We ran r²SCAN on the (O_N + Si_B) complex in c-BN (charge 0, atom: B with 3 N at 1.53 to 1.75 Å and 1 Si at 2.05 Å, 2.1 Å from the defect) and found that its ground-state Bader charge of B is 1.05 e and its defect-induced change in the Bader charge on boron is -1.14 e.
When B_i in Nb (Im-3m) (lowest-energy site, B coordinated by 6 Nb) is calculated with r²SCAN, the q_Bader(B) is -1.54 e and the QTAIM atomic basin volume of B is 11.3 Å3.